Computed values

We ran r2SCAN+SOC on Mo1 Ru2 V3 (space group P4/mmm, no. 123) and found that its MAE per unit volume is 0.0097 MJ/m³ and its magneto-crystalline anisotropy energy E_MCA is 0.0049 meV per magnetic atom.